Computed values

At the r2SCAN level, La2TiAu3Ge4 (space group P-4m2, tetragonal) shows a mean spins with what they induce (Ti) of 1.12 μB.